DFT results

The (110) face of orthorhombic tridymite (silicon dioxide) (space group C222$_{1}$) (t$_{film}$ = 13.0 Å) was studied in GGA-PBEsol, where its electron affinity (EA) equals 4.9 eV. When SiO2 (amorphous) is measured, the electron affinity is 0.9 eV (300 K, approximate).
ordered Cd$_{0.5}$Hg$_{0.5}$S(100) (space group Pca2$_{1}$) (t$_{film}$ = 7.2 Å) was studied in GGA-PBEsol, where its electron affinity (EA) equals 4.6 eV.